First-principles data

Task: estimate the DFT (r2SCAN) result for the (112) surface plane of Ca10Si6F in I-42m (Ca termination above 2 Ca and, on the other side, Ca2F termination above Ca and 2 Ca).
Answer: mean surface energy 0.76 J/m² and mean tensile surface stress averaged over directions 0.9 N/m

Q: What does DFT (r2SCAN) give for an electron trapped by its own lattice distortion in Ag7PS6 in P2_13 (remark: no self-trapped carrier was found)?
A: The trapping energy is 0.00 eV.